Simulation summary

formula, symmetry, case, method, surface formation energy [J/m2]
Ca2Cu2Si, C2/c, (021) surface, r²SCAN, 0.9